Computed values

At the rev-vdW-DF2 level, HCOOH* dissociation into CHOH* + O* on the Ir(111) surface at an acac coverage of 1.9 nm⁻² (1.61 nm² cell, acac: acetylacetonate) (remark: this method missed its lab check on clean surfaces' barriers) shows a forward barrier E$_a$,fwd, referenced to the adsorbed reactant of 0.91 eV and an E$_a$ of the reverse step, with the products adsorbed apart as the reference of 0.80 eV.
According to rev-vdW-DF2, the reaction Al(iPr-amd)(C2H5)* → Al(iPr-amd)* + C2H5* on Al/Cu-terminated η2-CuAl(001) (axes b < c < a) (iPr-amd: N,N'-diisopropylacetamidinate) (remark: this method missed its lab check) has a forward barrier E$_a$,fwd, referenced to the adsorbed reactant of 1.10 eV.
According to r²SCAN+rVV10//rev-vdW-DF2, the surface reaction SiH$_3$SiHSiH$_2$_ads → SiH$_3$SiH_ads + SiH$_2$_ads at the Co/Si-terminated (110) surface of CoSi$_2$ (remark: the same calculation in rev-vdW-DF2 missed its lab check; the saddle has no imaginary mode on a rigid slab; the barrier may be too low, as DFT didn't follow the whole path) has a forward barrier E$_a$,fwd, referenced to the adsorbed reactant of 0.24 eV.
At the r²SCAN+rVV10//rev-vdW-DF2 level, the decomposition of adsorbed HfCp(N(CH$_3$)$_2$)2 to adsorbed HfCp(N(CH$_3$)$_2$) and adsorbed N(CH$_3$)$_2$ on the Hf/N-terminated (100) surface of HfN (remark: the same calculation in rev-vdW-DF2 missed its lab check) shows a forward barrier E$_a$,fwd, referenced to the adsorbed reactant of 0.89 eV.